First-principles data

Within transition-state theory on rev-vdW-DF2//r²SCAN+rVV10, the reaction RuCp2 → Ru(C5H5)* + C5H5* (RuCp2 = bis(cyclopentadienyl)ruthenium) on bare a-HfO2 (1.19 nm² cell, gas at 10 Pa) (remark: this method missed its lab check on sticking probabilities; an approximate top, which may be no true saddle; one patch of a glass that a learned potential made; the product can fall back, so it assumes a further step that takes 1 s) is found to have a log₁₀ of the net reaction rate per surface site (s⁻¹) at 150 °C, side reactions ignored of -11.3, a log₁₀ of the net reaction rate per surface site (s⁻¹) at 250 °C, side reactions ignored of -9.9, a log₁₀ of the net reaction rate per surface site (s⁻¹) at 350 °C, side reactions ignored of -10.3 and a log₁₀ of the net reaction rate per surface site (s⁻¹) at 450 °C, side reactions ignored of -10.7.